DFT results

With vdW-DF3-opt2, we obtain for Cd2 Hg1 Mg2 Se5 (space group Imm2, #44) a formation energy per atom of -0.8 eV atom⁻¹.
Calculations on Ni1 Rh5 (space group P4/mmm, #123) with MACE-MPA-0 (machine-learned potential) yield a formation energy per atom of 0.0 eV atom⁻¹.
With r2SCAN meta-GGA, we obtain for F6 K2 Pb1 Zn1 (space group Fm-3m, #225) a formation energy per atom of -2.7 eV atom⁻¹.
Calculations on P2O5 (space group Fdd2) with DFT (PBEsol) yield a formation energy per atom of -2.0 eV atom⁻¹. Measurements on P2O5 (Fdd2) find a formation enthalpy of -3096 kJ/mol for P4O10 (orthorhombic, 298 K).
With r²SCAN+D3(BJ)-ATM, we obtain for Na2ScPS4 (space group P2/m) a formation energy per atom of -1.3 eV atom⁻¹.
With DFT (PBEsol), we obtain for InGa3P4 (space group P3m1) a formation energy per atom of -0.3 eV atom⁻¹.
Calculations on K2YInO4 (space group P2/m) with SevenNet-0 (machine-learned potential) yield a formation energy per atom of -2.2 eV atom⁻¹.
Calculations on Rh3 Ru5 (space group Amm2, #38) with r²SCAN+SOC yield a formation energy per atom of 0.0 eV atom⁻¹.